Simulation summary

MgTaIr2 (Fm-3m) by r2SCAN → calculated band gap 0.00 eV